Simulation summary

HISS run on interstitial-type H defect near the boundary of non-crystalline La2O3 on non-crystalline SiO2, 2.8 Å deep in amorphous La2O3 measured from interface 1, +1 state with 1 La and 1 O neighbours, -1 state with 4 La neighbours, EF = E_VBM of a-La2O3, relative to free H2 molecules (remark: one site in one model; not checked against measurements) finished: E_form(q = +1) = -3.72 eV
r2SCAN meta-GGA run on C at an interstitial site near the interface of nitrided SiO2 on 4H-SiC(11-20), depth 0.9 Å in amorphous SiO2 measured from interface 2, 1 N bonds in the +2 charge state, 1 H + 1 O + 2 Si bonds in the -2 charge state (remark: one site in one model; the same calculation in HSE06 missed its lab check) finished: effective correlation energy U_eff at charge state +1 = 0.44 eV
r2SCAN+rVV10 run on triclinic ordered GeSe0.75S0.25 (P-1, triclinic), lithium at an interstitial site, alloy with an ordered atomic arrangement finished: dNN(Li–S) at q = +1 = 2.34 angstrom
r2SCAN meta-GGA run on indium gallium oxide (amorphous, 1 In per 2 Ga), O atom (bonded to 3 Ga; 3.87 Å from the defect) at an O vacancy (charge 0; the missing O was bonded to 1 In and 2 Ga; nearest metals In at 1.6 Å, Ga at 1.7 Å, Ga at 2.4 Å, Ga at 3.2 Å and Ga at 3.7 Å) (remark: not checked against measurements; a learned potential made the glass; with the core hole its sign may differ) finished: initial-state O 1s core-level shift (CLS) from the mean O binding energy in the defect-free film = 0.76 eV, change in the atom's initial-state O 1s binding energy on introducing the defect = -0.07 eV
r2SCAN+rVV10 run on α-cristobalite SiO2(101) surface with 4.9 single silanol groups per nm², band of the symmetric N-C stretch of CH3 bonded to N (3 modes per cell) at the reacting site after the step Ge-O-H* + Hf(NMe2)4 → Ge-O-Hf(NMe2)3* + HNMe2 (earlier: GeCl4 binds at O-H and loses Cl as HCl, then H2O replaces the grafted group's Cl with OH, releasing HCl (three times)), computational cell 1.6 nm² in area (remark: not checked against measurements; the product may have lower forms) finished: IR intensity per cell with the field normal to the surface = 180 km/mol
harmonic transition-state theory on RPBE//rev-vdW-DF2 run on the reaction Al(CH3)2ClF* + ZrF3* → Zr(CH3)F3* + Al(CH3)ClF* on Al-terminated D023-ZrAl3(110) (remark: the saddle is only one stage's, and another may be higher; the barrier may be too low, as DFT didn't follow the whole path; DFT didn't follow the whole path) finished: log10 of the forward rate constant in site⁻¹ s⁻¹ at 200 °C and unit coverages = -0.4, log10 of the forward rate constant in site⁻¹ s⁻¹ at 300 °C and unit coverages = 1.8, log10 of the forward rate constant in site⁻¹ s⁻¹ at 400 °C and unit coverages = 3.3, log10 kb (s⁻¹ per site, unit coverages) at 300 °C = -0.1
GGA-PBEsol run on orthorhombic TiSi2 (titanium disilicide) (Fddd, orthorhombic), V randomly substituted for Ti, concentration 36% on the titanium sublattice, 11.9 per 100 sites overall finished: typical nearest-neighbour V–V separation = 3.15 angstrom, typical dNN(V→Ti) = 3.13 angstrom, typical dNN(V→Si) = 2.48 angstrom, typical nearest-neighbour Ti–Ti separation = 3.13 angstrom, typical dNN(Ti→Si) = 2.51 angstrom, typical nearest-neighbour Si–Si separation = 2.48 angstrom
r2SCAN+rVV10 run on wz-AlN:Zn,Ti with 16.7% Zn and 16.7% Ti as percentages of all cation sites, biaxially strained (+1%) (0001) film, single Al32Zn8Ti8N48 SQS, coherent polarization reversal through the layered hexagonal phase finished: volume per cation at the transition state = 19.69 Å3, c/a ratio in the transition-state geometry = 1.394, calculated VBM–CBM gap (at the transition state) = 0.44 eV
r2SCAN meta-GGA run on Mo2C (Pbcn), cleavage on the (100) plane, ζ-Fe2N-type structure, axes a < c < b, a cut that shares one atomic plane's atoms between the two sides, with C outermost on both sides (remark: this cut was chosen for its relaxed work, and a flat one may break fewer bonds) finished: traction at a rigid opening displacement of 1.4 Å = 27.8 GPa, traction at a rigid opening displacement of 1.9 Å = 13.0 GPa, traction at a rigid opening displacement of 2.6 Å = 3.89 GPa, traction at a rigid opening displacement of 3.6 Å = 0.85 GPa
LAK on r2SCAN geometries run on amorphous mixed oxide of indium, gallium and zinc in the atomic proportions 2:1:3, Zn atom (neighbours O at 1.96, 2.04, 2.04 and 2.05 Å; nearest metal In at 3.07 Å; 2.5 Å from the defect) at interstitial H (charge +1; as a hydroxyl; nearest metals Zn at 2.5 Å, Zn at 2.5 Å, Zn at 2.6 Å, In at 2.7 Å and In at 3.2 Å) (remark: such values missed their lab check; a learned potential made the glass; includes a lasting rearrangement of the glass) finished: ⁶⁷Zn NMR quadrupolar coupling parameter C_Q = -15.7 MHz, quadrupole asymmetry parameter η = 0.53
r2SCAN meta-GGA run on orthorhombic NiSi (nickel monosilicide) (Pnma, orthorhombic), interstitial hydrogen paired with off-centre substitutional oxygen on the nickel site, MnP structure type, 96 lattice sites, pair separation 2.68 Å, no common host nearest neighbours, H with 3 Ni and 1 Si nearest neighbours, O with 3 Si nearest neighbours finished: displacement of O from the ideal lattice site = 1.15 angstrom
r2SCAN meta-GGA run on anion-doped polar o-HfO2 with 3.12% of the anion sites occupied by C and 3.12% of the O sites vacant as charge compensation, relaxed lattice, Hf32C2O60 simulation cell (remark: not checked against measurements) finished: a-axis lattice constant = 5.240 angstrom, lattice constant b = 5.000 angstrom, lattice parameter c = 5.091 angstrom
r2SCAN meta-GGA run on an extra Ir atom in amorphous Sc2O3, mean over cells' lowest sites (remark: not checked against measurements; a learned potential made the glass) finished: (2+/3+) CTL above the VBM = 1.75 eV, (+/2+) CTL above the VBM = 1.83 eV, (-/+) CTL above the VBM = 2.75 eV
ωB97X-D3(BJ) run on the gas-phase ligand exchange BBr3 + SiH2Cl2 → BHBr2 + SiHBrCl2 finished: singlet TS entropy relative to isolated reactants (T = 298 K, p = 1 bar) = -169.1 J/(mol K), ZPVE term in the enthalpy barrier for the singlet channel with respect to infinitely separated reactants = 6.1 kJ mol⁻¹
HSE06 ΔSCF on r2SCAN+rVV10 geometries run on hydroxylated β-Ga2O3(010) (5.8 terminal OH/nm², 5.8 bridging OH/nm²), N atom (in C8H26HfN4; bonded to 2 C and Hf; one of 2 alike) of reacted Hf(NMe2)4 (turned into C8H26HfN4 (with H2 from the slab, on O)), surface coverage 0.73 nm⁻² (remark: not checked against measurements; other products may be lower) finished: N 1s core-level shift with respect to N bound to 2 C and Hf in gas-phase Hf(NMe2)4 = -0.08 eV
HSE06-D3(BJ)//r2SCAN+rVV10 run on fluorinated monoclinic HfO2(-111), with 18.3 F per nm², reaction Hf(dmae)2* + F* + Hdmae(g) → Hf(dmae)3* + HF(g) (dmae = 2-dimethylaminoethoxide) at a top Hf atom (originally bonded to 6 F; already out on the surface, 6.3 Å from its lattice site), in a rebuilt form of the surface, 1.31 nm² cell (remark: not checked against measurements; crowded by its periodic images; includes a rearrangement of the surface; the surface has many rebuilt forms, and lower ones may exist; the surface is metastable, as it has a lower form) finished: reaction energy of the ligand's uptake = 0.15 eV
ωB97M-V/SMD//B3LYP-D4 run on HF-assisted aqueous H2O2 oxidation of Si-H in the Si(SiH3)(OH)2-H model cluster of silicon, 3 additional explicit water molecules, 1 M preassociated etchant, stepwise oxidation (remark: this method missed its lab check; probably too high, as this functional overestimates saddles with a long O-O bond) finished: electronic energy of the second transition state relative to the separated reactants (H-O forms, Si-H breaks, O-O breaks and 2 H transfers) = 63.4 kJ/mol
r2SCAN meta-GGA run on tetragonal TiAlN2 (titanium aluminum nitride) (I4_1/amd, tetragonal), bound P–vacancy pair, with the vacancy on the Al site,, 3 N adjacent to P, one Ti atom relocated from its regular position to one of the Al sites (remark: rough, from a coarse k-mesh) finished: relaxation volume = 5.0 Å3
DD-PBE0 on HSE06 geometries run on α-gallium nitride, complex of a substitutional fluorine impurity at the nitrogen site and a substitutional phosphorus impurity at the nitrogen site, charge +1, spin 1/2, about C1 symmetry, nucleus: Ga with 4 N at 1.94 to 1.95 Å, 3.14 Å from the atom with the most spin (remark: this charge is never the stable one) finished: ⁶⁹Ga nuclear quadrupole coupling eQV_zz/h = 4.99 MHz, net unpaired spin inside the atomic Voronoi polyhedron = 0.008 electrons
RPBE on rescaled r2SCAN geometries run on cubic CoSi2 (cobalt disilicide) (Fm-3m, cubic), freestanding 1.13-nm-thick (110)-oriented thin film, slab of 6 atomic layers, ordered Cl adlayer (5 atoms/nm²) on the top surface (remark: not checked against measurements) finished: chlorine adsorption energy ΔE_ads per adatom (referenced to ½ Cl2, negative if favorable, without zero-point correction) = -1.54 eV
RPBE on r2SCAN+rVV10 geometries run on a shorted capacitor of polar (Pca21) HfO2 (001) between Ti-ended TiN(111) electrodes, 8 cation planes thick, rock-salt TiN strained to fit the film, abrupt single-domain model, polarization counted from cubic fluorite, with 1/2 O removed and 1/2 N added for each outermost cation at its top interface, polarized away from the top interface (remark: not checked against measurements) finished: change in electron barrier height at the top interface relative to the stoichiometric interface = 0.39 eV
r2SCAN+rVV10 run on defect-free freestanding 1H-MoTe2 monolayer with one He atom on it finished: zero-point energy shift of the penetration transition state relative to the free-gas limit = 0.075 eV
optB86b-vdW run on a bilayer of WSiGeN4 (N-Si-N-W-N-Ge-N from the bottom) on MoSi2N4 in AbBcBbA BaAcAaB stacking, sites lettered from the bottom, anions in capitals, strained to a common lattice (remark: not checked against measurements) finished: calculated VBM–CBM gap = 1.34 eV
r2SCAN meta-GGA run on cubic HfN (hafnium nitride) (Fm-3m, cubic), substitutional beryllium impurity at the hafnium site, rich limits from the elemental reference phases or the onset of spontaneous vacancy formation, neglecting secondary compound phases (remark: not checked against measurements) finished: solution energy of Be under Hf-rich conditions, relative to bulk Be = 1.90 eV, solution energy of Be under N-rich conditions, relative to bulk Be = 1.02 eV
PBEsol on rescaled r2SCAN geometries run on Ru2Si (Pnma), free-standing 0.7 nm thick (100) film, 16 atomic layers, both faces Ru-terminated and cut 0.18 Å above the next Si layer (remark: functionals differ widely on its moments) finished: largest local magnetic moment on any atom = 0.00 Bohr magnetons
harmonic transition-state theory on RPBE//rev-vdW-DF2 run on Al(CH3)2Cl* → Al(CH3)Cl* + CH3* on Al-terminated Al3Ta(110) with 3.6 N(CH3)2 nm⁻² preadsorbed, slab area 1.4 × 10⁻¹⁴ cm² per cell (remark: the layer rearranges into a higher form than its reference, and a lower one may exist; may be too fast, as any rise to the separated fragments isn't counted) finished: log10 of the reactive uptake coefficient at 300 °C, excluding site blocking by the layer = -20.6
transition-state theory with Eckart tunneling on ωB97M-V//ωB97X-D3(BJ) run on the gas-phase protolysis GeCl3I + HI → GeCl2I2 + HCl (remark: this method missed its lab check on rates) finished: log₁₀ of the rate coefficient in cm³ molecule⁻¹ s⁻¹ at 100 °C in the high-pressure limit = -33.5, log₁₀ of the rate coefficient in cm³ molecule⁻¹ s⁻¹ at 200 °C in the high-pressure limit = -29.2, log₁₀ of the rate coefficient in cm³ molecule⁻¹ s⁻¹ at 300 °C in the high-pressure limit = -26.4, log₁₀ of the rate coefficient in cm³ molecule⁻¹ s⁻¹ at 400 °C in the high-pressure limit = -24.4
HSE06 hybrid DFT run on monoclinic zirconium dioxide, substitutional nickel impurity at the zirconium site, charge +1, spin 1/2, about C1 symmetry, nucleus: O with 1 Ni at 1.85 Å and 2 Zr at 2.10 to 2.17 Å, 2.56 Å from the atom with the most spin (remark: a lower, rearranged state exists) finished: site-projected net spin of p character (PAW sphere) = 0.034 electrons
transition-state theory on HSE06-D3(BJ)//r2SCAN+rVV10 run on β-Si3N4(0001) (NH2: 6.0 nm⁻², NH: 6.0 nm⁻²), etch step (*N)2(*NH)Si(OCH3) + HF(g) + H2O(g) → (*N)2(*NH)SiF + CH3OH(g) + H2O(g) (HF replacing OCH3, with H2O as the proton's relay), simulation box with 1.50 nm² in-plane area (remark: r2SCAN+rVV10 missed its lab check on barriers; a lower path may exist; a proton is already shared or passed in the adsorbed state) finished: log base 10 of the per-second reaction rate constant of the adsorbed species at 25 °C = -22.7, log base 10 of the per-second reaction rate constant of the adsorbed species at 250 °C = -8.3, log base 10 of the per-second reaction rate constant of the adsorbed species at 600 °C = -0.7
DD-r2SCAN run on alpha-aluminum oxide (R-3c, rhombohedral), complex of a substitutional fluorine impurity at the oxygen site and an oxygen vacancy, spin state with total moment 0 μB for defect charge +1 and 1 μB for defect charge 0, metastable form of the defect at charge +1 (remark: such values missed their lab check) finished: vertical emission energy for radiative capture of an electron by the defect in charge state +1 = 0.50 eV, vertical excitation energy from the defect level to the CBM, initial charge state 0 = 4.16 eV, vertical optical emission energy, defect to valence band, charge 0 before capture = 5.99 eV, vertical optical ionization energy, hole to the valence band, initial charge state +1 = 9.64 eV
B3LYP-D4/C-PCM with no outer waters run on aqueous [Pt(C3H2O4)(OH)2(H2O)2], octahedral, singlet, ligand bound by 2 carboxyl O; ligand, in any protonation state: malonate finished: max. harmonic vib. freq. = 3762 cm⁻¹
HISS run on S on O's site near the interface of amorphous HfO2 on monolayer MoS2, 1.4 Å into the amorphous HfO2 from interface 2, at a site bonded to 4 Hf (remark: one site in one model; a metastable level in HSE06; includes a wider rearrangement of the stack; the same calculation in HSE06 missed its lab check) finished: (+1/0) charge transition level above the VBM of monolayer MoS2 = 1.16 eV